First-principles data

crystal & symmetry & system & theory & remark & E_surf [J m-2] \\
\hline
Ti4Al2Sb & P4/nmm & (001) surface & DFT-r2SCAN & - & 0.92 \\
ordered Ta0.5Nb0.5C (10-11) & P6_3/mmc, no. 194 & - & DFT-r2SCAN & - & 2.53 \\
CsLa2SbS2 & P-3m1 & (01-12) surface & r2SCAN+rVV10 & - & 0.50 \\
HfSe (103) & I4_1md, no. 109 & - & r2SCAN+rVV10 & - & 1.73 \\
MoTaAlO6 (120) & P2_1/c, no. 14 & - & r2SCAN+rVV10 & - & 1.87 \\
Fe2AgF7 (011) & P-1, no. 2 & - & DFT-r2SCAN & may be polar & 0.51 \\
C54 TiSi2 (311) & Fddd, no. 70 & - & DFT-r2SCAN & - & 1.82 \\
Mn2Ni2Sn3 & Pnma & (100) surface & DFT-r2SCAN & - & 1.02 \\
Pt2BP7F24 (10-10) & R3m, no. 160 & - & r2SCAN+rVV10 & - & 0.11 \\
V11Se16 (110) & P-1, no. 2 & - & DFT-PBEsol & - & 0.60 \\
Pd4Zr3P3 (301) & Pnma, no. 62 & - & DFT-r2SCAN & - & 1.74 \\
SnSc4O (20-1) & C2/c, no. 15 & - & DFT-r2SCAN & - & 1.15 \\
Ba3GeP8F48 (110) & C2, no. 5 & - & r2SCAN+rVV10 & perhaps lowered by a distortion & 0.13 \\
SrZrP2O8 (010) & P-1, no. 2 & - & DFT-r2SCAN & - & 0.65 \\
Ca4Ga6O12(O2) & Cmc21 & (130) surface & DFT-r2SCAN & perhaps lowered by a distortion & 1.20 \\
GdDy3Ni4 & Pm & (10-1) surface & DFT-r2SCAN & - & 1.24 \\
AlSr2SbO6 (311) & Fm-3m, no. 225 & - & DFT-r2SCAN & - & 1.50 \\
ordered Mg0.2Cd0.8O (31-2) & C2/m, no. 12 & - & DFT-r2SCAN & - & 0.77 \\
MgSe (001) & Cmcm, no. 63 & - & DFT-r2SCAN & - & 0.35 \\
BiBO3 (110) & P2_13, no. 198 & - & DFT-r2SCAN & - & 0.42 \\
Ca2BeSb2 & I-42d & (100) surface & DFT-r2SCAN & - & 0.62 \\
Ga2MgSe4 (010) & Pnnm, no. 58 & - & r2SCAN+rVV10 & - & 0.14 \\
GaLa3C (010) & Pnma, no. 62 & - & DFT-PBEsol & - & 0.83 \\
Sm2O5C (110) & Cmcm, no. 63 & - & DFT-r2SCAN & - & 0.91 \\
Cu2MgI4 & P-3m1 & (10-16) surface & r2SCAN+rVV10 & - & 0.21 \\
Al2Sr2O5 (110) & Ima2, no. 46 & - & DFT-r2SCAN & - & 1.28 \\
ordered Hg0.8Cd0.2Te (11-20) & P3m1, no. 156 & - & r2SCAN+rVV10 & - & 0.25 \\
TaBiCaSrO6 (101) & P2_1, no. 4 & - & DFT-r2SCAN & - & 0.70 \\
ZrAgRbTeS2 (21-1) & P2_1/m, no. 11 & - & DFT-r2SCAN & - & 0.24 \\
Be2SiC2 (101) & P4_2/nmc, no. 137 & - & DFT-r2SCAN & - & 1.86 \\
Al17HfCa48 (10-3) & P-1, no. 2 & - & DFT-r2SCAN & - & 0.69 \\
SnCu12Sr5Si6Se24 (100) & C2, no. 5 & - & DFT-r2SCAN & - & 0.65 \\